First-principles data

cubic Y₄PtIn₁₂ (space group Im3̄m) by DFT-r2SCAN -> small-sphere absorption in water over the 400–700 nm range 13 μm²/μm³, small-sphere absorption in water over the 700–1350 nm range 3.8 μm²/μm³
Zr6IrPd (space group I4/mmm) by DFT-r2SCAN -> small-sphere absorption in water over the 400–700 nm range 16 μm²/μm³, small-sphere absorption in water over the 700–1350 nm range 3.8 μm²/μm³
cubic MnPdZnGa (space group F4̄3m) by DFT-r2SCAN -> small-sphere absorption in water over the 400–700 nm range 21 μm²/μm³, small-sphere absorption in water over the 700–1350 nm range 8.4 μm²/μm³
MnB (space group I41/amd) by DFT-r2SCAN -> small-sphere absorption in water over the 400–700 nm range 15 μm²/μm³, small-sphere absorption in water over the 700–1350 nm range 4.3 μm²/μm³
orthorhombic Ca₈Cu₃In₄N₅ (space group Immm) by DFT-r2SCAN -> small-sphere absorption in water over the 400–700 nm range 15 μm²/μm³, small-sphere absorption in water over the 700–1350 nm range 3.1 μm²/μm³
monoclinic Ca₂Y₃Te₆ (space group C2/m) by r2SCAN+rVV10 -> small-sphere absorption in water over the 400–700 nm range 5.1 μm²/μm³, small-sphere absorption in water over the 700–1350 nm range 2.1 μm²/μm³
tetragonal Sr₂Cu₄GeP₃ (space group P4̄m2) by DFT-r2SCAN -> small-sphere absorption in water over the 400–700 nm range 17 μm²/μm³, small-sphere absorption in water over the 700–1350 nm range 8.7 μm²/μm³
orthorhombic Ca₂Ru₂Rh₃B₄ (space group Fmmm) by DFT-r2SCAN -> small-sphere absorption in water over the 400–700 nm range 19 μm²/μm³, small-sphere absorption in water over the 700–1350 nm range 6.7 μm²/μm³
tetragonal Ni₉Sn₂Te (space group P4/mmm) by DFT-r2SCAN -> small-sphere absorption in water over the 400–700 nm range 21 μm²/μm³, small-sphere absorption in water over the 700–1350 nm range 3.1 μm²/μm³
MgAg7In2Sn2 (space group I4/mmm) by DFT-r2SCAN -> small-sphere absorption in water over the 400–700 nm range 10 μm²/μm³, small-sphere absorption in water over the 700–1350 nm range 1.8 μm²/μm³
Y2CuZn (space group P4/mmm) by DFT-r2SCAN -> small-sphere absorption in water over the 400–700 nm range 21 μm²/μm³, small-sphere absorption in water over the 700–1350 nm range 8.2 μm²/μm³
monoclinic La₃Ni₂Ga₃ (space group C2/m) by DFT-r2SCAN -> small-sphere absorption in water over the 400–700 nm range 16 μm²/μm³, small-sphere absorption in water over the 700–1350 nm range 4.8 μm²/μm³
orthorhombic Hf₂ZrN (space group Cmmm) by DFT-r2SCAN -> small-sphere absorption in water over the 400–700 nm range 15 μm²/μm³, small-sphere absorption in water over the 700–1350 nm range 4.7 μm²/μm³
monoclinic Ba₂SrYO₄ (space group P2/m) by DFT-r2SCAN -> small-sphere absorption in water over the 400–700 nm range 7.5 μm²/μm³, small-sphere absorption in water over the 700–1350 nm range 37 μm²/μm³
La2FeCo (space group R3m) by r2SCAN+rVV10 -> small-sphere absorption in water over the 400–700 nm range 14 μm²/μm³, small-sphere absorption in water over the 700–1350 nm range 5.1 μm²/μm³
trigonal Ba₂Au₆Ge (space group P3̄m1) by DFT-r2SCAN -> small-sphere absorption in water over the 400–700 nm range 23 μm²/μm³, small-sphere absorption in water over the 700–1350 nm range 6.0 μm²/μm³
tetragonal RbNi₄As₃ (space group P4/mmm) by DFT-r2SCAN -> small-sphere absorption in water over the 400–700 nm range 27 μm²/μm³, small-sphere absorption in water over the 700–1350 nm range 6.5 μm²/μm³
rhombohedral In₂Ta₃S₆ (space group R32) by DFT-r2SCAN -> small-sphere absorption in water over the 400–700 nm range 8.9 μm²/μm³, small-sphere absorption in water over the 700–1350 nm range 2.2 μm²/μm³
orthorhombic Ni₃GeS (space group Pmc2₁) by DFT-r2SCAN -> small-sphere absorption in water over the 400–700 nm range 18 μm²/μm³, small-sphere absorption in water over the 700–1350 nm range 5.3 μm²/μm³
tetragonal SrPdGa₃ (space group I4mm) by DFT-r2SCAN -> small-sphere absorption in water over the 400–700 nm range 25 μm²/μm³, small-sphere absorption in water over the 700–1350 nm range 3.4 μm²/μm³
tetragonal LaRuRhGa₂ (space group I4̄m2) by DFT-r2SCAN -> small-sphere absorption in water over the 400–700 nm range 18 μm²/μm³, small-sphere absorption in water over the 700–1350 nm range 4.6 μm²/μm³
La2Y3ScTe6 (space group C2/m) by r2SCAN+rVV10 -> small-sphere absorption in water over the 400–700 nm range 22 μm²/μm³, small-sphere absorption in water over the 700–1350 nm range 20 μm²/μm³
Zr4CO (space group P2/m) by DFT-r2SCAN -> small-sphere absorption in water over the 400–700 nm range 16 μm²/μm³, small-sphere absorption in water over the 700–1350 nm range 6.0 μm²/μm³
tetragonal HfAu₄Zn₃ (space group P4/mmm) by DFT-r2SCAN -> small-sphere absorption in water over the 400–700 nm range 18 μm²/μm³, small-sphere absorption in water over the 700–1350 nm range 4.6 μm²/μm³